Simulation summary

Crystal & Symmetry & System & Functional & Share of the lattice thermal conductivity that is tunnelling between modes at 300 K by the Boltzmann equation in r2SCAN, with one element's mass changed [%] & Share of the heat-carrying phonons' scattering that is by four-phonon collisions at 300 K by the Boltzmann equation in r2SCAN, with one element's mass changed [%] & Free path beyond which half of the heat is carried at 300 K by the Boltzmann equation in r2SCAN, with one element's mass changed [nm] & Lattice thermal conductivity along a at 300 K by the Boltzmann equation in r2SCAN, with one element's mass changed [W/(m K)] & Lattice thermal conductivity along b at 300 K by the Boltzmann equation in r2SCAN, with one element's mass changed [W/(m K)] & Lattice thermal conductivity along c at 300 K by the Boltzmann equation in r2SCAN, with one element's mass changed [W/(m K)] \\
\hline
Cu$_{2}$CdSiTe$_{4}$ & I$\bar{4}$ & temperature: 300, mass of: Cd, mass: 200.6 & Boltzmann equation in r²SCAN, with Cd's mass set to 200.6 & 2.43 & 11.9 & 104.8 & 2.93 & 2.93 & 2.57 \\
TcAlSi & P4/nmm & temperature: 300, grain: 20, mass of: Tc, mass: 55.0 & Boltzmann equation in r²SCAN, with Tc's mass set to 55 & 0.00 & 9.0 & 36.1 & 46.43 & 46.43 & 28.03 \\
LuScBr$_{4}$Cl$_{2}$ & C2/m & temperature: 300, mass of: Lu, mass: 45.0 & Boltzmann equation in r²SCAN+rVV10, with Lu's mass set to 45 & 7.44 & 17.6 & 10.0 & 0.96 & 4.80 & 2.74 \\
BeSiO3 & R-3c & temperature: 300, grain: 20, mass of: Be, mass: 1.0 & Boltzmann equation in r²SCAN, with Be's mass set to 1 & 6.67 & 14.7 & 32.2 & 15.04 & 15.04 & 21.58 \\
CsNaSn$_{2}$Sb$_{2}$ & P3m1 & temperature: 300, mass of: Cs, mass: 39.1 & Boltzmann equation in r²SCAN+rVV10, with Cs's mass set to 39.1 & 9.48 & 15.9 & 19.5 & 1.38 & 1.38 & 0.79 \\
CaPo & P6$_{3}$/mmc & temperature: 300, mass of: Ca, mass: 87.6 & Boltzmann equation in r²SCAN+rVV10, with Ca's mass set to 87.6 & 3.71 & 10.1 & 25.1 & 2.97 & 2.97 & 3.61 \\
Nb2SiTe4 & P21/c & temperature: 300, mass of: Si, mass: 118.7 & Boltzmann equation in r²SCAN+rVV10, with Si's mass set to 118.7 & 0.96 & 2.4 & 93.2 & 2.59 & 13.16 & 14.94 \\
AuScO$_{2}$ & R$\bar{3}$m & temperature: 300, mass of: Au, mass: 63.5 & Boltzmann equation in r²SCAN, with Au's mass set to 63.5 & 0.71 & 19.1 & 84.1 & 16.37 & 16.37 & 29.65 \\
BaYbFe$_{6}$Pt$_{2}$Sb$_{24}$ & R$\bar{3}$ & temperature: 300, mass of: Yb, mass: 40.0 & Boltzmann equation in r²SCAN, with Yb's mass set to 40 & 23.03 & 28.3 & 13.5 & 1.18 & 1.18 & 1.30 \\
ordered Mg$_{0.5}$Zn$_{0.5}$F$_{2}$ & Cmmm & temperature: 300, mass of: Zn, mass: 24.3 & Boltzmann equation in r²SCAN, with Zn's mass set to 24.3 & 4.00 & 10.0 & 11.4 & 12.18 & 11.63 & 18.96 \\
ordered Mg$_{0.75}$Zn$_{0.25}$O & Pm$\bar{3}$m & temperature: 300, grain: 20, mass of: Zn, mass: 24.3 & Boltzmann equation in r²SCAN, with Zn's mass set to 24.3 & 2.42 & 9.9 & 63.8 & 39.82 & 39.82 & 39.82 \\
Os$_{2}$GeSi$_{2}$ & Pbcn & temperature: 300, mass of: Ge, mass: 28.1 & Boltzmann equation in r²SCAN, with Ge's mass set to 28.1 & 5.00 & 5.0 & 100.9 & 6.50 & 6.60 & 9.05 \\
K$_{8}$SnBi$_{4}$ & Fd$\bar{3}$m & temperature: 300, mass of: K, mass: 132.9 & Boltzmann equation in r²SCAN+rVV10, with K's mass set to 132.9 & 19.02 & 7.6 & 28.2 & 0.47 & 0.47 & 0.47 \\
Sc2HfO5 & Cmcm & temperature: 300, mass of: Hf, mass: 45.0 & Boltzmann equation in r²SCAN, with Hf's mass set to 45 & 3.84 & 6.7 & 63.8 & 15.38 & 13.10 & 17.20 \\
Ga$_{2}$O$_{3}$ & Ia$\bar{3}$ & temperature: 300, mass of: Ga, mass: 157.2 & Boltzmann equation in r²SCAN, with Ga's mass set to 157.2 & 15.00 & 4.0 & 81.5 & 8.39 & 8.39 & 8.39 \\
Y$_{4}$Zr$_{3}$O$_{12}$ & P$\bar{1}$ & temperature: 300, mass of: Y, mass: 45.0 & Boltzmann equation in r²SCAN, with Y's mass set to 45 & 9.38 & 4.0 & 49.0 & 5.98 & 7.35 & 5.41 \\
PbThMo$_{10}$Re$_{2}$Se$_{4}$S$_{12}$ & P$\bar{1}$ & temperature: 300, mass of: Pb, mass: 52.0 & Boltzmann equation in r²SCAN, with Pb's mass set to 52 & 11.88 & 13.2 & 20.4 & 1.41 & 1.48 & 0.93 \\
Na$_{2}$AgSb & Cmcm & temperature: 300, mass of: Ag, mass: 197.0 & Boltzmann equation in r²SCAN+rVV10, with Ag's mass set to 197 & 8.11 & 14.4 & 21.5 & 1.09 & 1.07 & 1.63 \\
SnAs & C2/m & temperature: 300, mass of: Sn, mass: 74.9 & Boltzmann equation in r²SCAN+rVV10, with Sn's mass set to 74.9 & 1.00 & 9.0 & 78.1 & 3.99 & 17.21 & 5.11 \\
Cu$_{2}$ZnSiSe$_{2}$S$_{2}$ & C2 & temperature: 300, mass of: S, mass: 79.0 & Boltzmann equation in r²SCAN, with S's mass set to 79 & 2.34 & 11.9 & 140.1 & 5.50 & 5.51 & 5.55 \\
CoBO$_{3}$ & R$\bar{3}$c & temperature: 300, mass of: Co, mass: 27.0 & Boltzmann equation in r²SCAN, with Co's mass set to 27 & 0.60 & 2.7 & 70.2 & 80.28 & 80.28 & 78.54 \\
RbTlCdS$_{3}$ & Cc & temperature: 300, mass of: S, mass: 79.0 & Boltzmann equation in r²SCAN+rVV10, with S's mass set to 79 & 52.35 & 23.1 & 13.4 & 0.43 & 0.44 & 0.26 \\
ZnAl$_{2}$SiAs$_{4}$ & I$\bar{4}$2m & temperature: 300, grain: 20, mass of: Zn, mass: 27.0 & Boltzmann equation in r²SCAN, with Zn's mass set to 27 & 0.28 & 11.7 & 505.7 & 56.77 & 56.77 & 58.56 \\